- tetragonal ordered HgSe₀.₅Te₀.₅ (P4̄m2, No. 115), -4.5% axial strain in the [001] direction: Stillinger-Weber (force field) energy relative to the unstrained cell 6.432 meV/atom, uniaxial stress, positive in tension -1.426 GPa
- wurtzite AlN, ε = -2.25% along [112̄0], all other strain components zero: GGA-PBE energy relative to the unstrained cell 6.655 meV/atom, uniaxial stress, positive in tension -8.913 GPa
- rhombohedral LuTlS₂ (R3̄m, No. 166), +1% axial strain in the [0001] direction: GGA-PBEsol energy relative to the unstrained cell 0.530 meV/atom, uniaxial stress, positive in tension 0.807 GPa
- rhombohedral ordered RuGe₀.₂₅Si₀.₇₅ (R3, No. 146), ε = +1.5% along [0001], all other strain components zero: r2SCAN meta-GGA energy relative to the unstrained cell 3.534 meV/atom, uniaxial stress, positive in tension 5.632 GPa